Computed values

r2SCAN predicts that TbNaO₂ (No. 12) (P2/m atomic arrangement with 50% mixed pairs) has a magnetic moment of 1.50 Bohr magnetons per atom.
HSE06+D3 gives SiSSe (No. 14) (under uniaxial strain of -2% in the [001] direction) a distance from S to its farthest first-shell neighbor of 2.134 Å and a mean ε_trans of 0.612 %.
PBEsol gives TaAuBr₆ (No. 148) (at 2 GPa) a volume of 25.7 Å^3/atom.
TM predicts that AuPtO₂ (No. 10) (under uniaxial strain of -1% in the [001] direction) has a calculated band gap Eg of 0.00 eV.
vdW-DF-cx gives Ga₂Se₂S (No. 160) (remark: doubtful: the cells may differ in a second way, such as a distortion that only some of them made, so their differences needn't come from the stated change) a conduction-band effective mass of 0.11 m0.
LDA predicts that AgHf (No. 129) has a DOS within ~0.2 eV of EF of 0.537 states/eV per atom and a mean Fermi velocity ⟨vF⟩ of 4.966 10⁵ m/s.
PBEsol+SOC predicts that FeNa₂H₄ (No. 69) (magnetic configuration: parallel) has a magnetic moment of 0.14 Bohr magnetons per atom.
r2SCAN gives InZnKCl₆ (No. 149) a calculated band gap Eg of 4.34 eV.